The band of the Ge-H stretch of GeH bonded to B, Ge and two Si (one mode per cell) at the reacting site after the step BH3(g) + H* → BH2* + H2(g) (at a surface Ge atom next to Ge) on H/Si(001)-(2×1) (2.4 nm² cell) was studied in r²SCAN+rVV10 (remark: the product may have lower forms), where its harmonic wavenumber equals 2019 cm-1, its anharmonic wavenumber (Morse estimate) equals 1938 cm-1 and its harmonic wavenumber with D in place of H equals 1437 cm-1.
Within DFT-PBEsol, the band of the antisymmetric deformation of SiH3 bonded to Si (2 modes per cell) at the reacting site after the step SiH2(g) + H* → SiH3* (at a surface Si atom at a step's edge; with very narrow terraces) on hydrogen-terminated 4H-SiC(000-1) surface with bilayer-high steps (2.6 nm² cell) (remark: the product may have lower forms) is found to have a harmonic wavenumber (intensity-weighted mean) of 893 cm-1.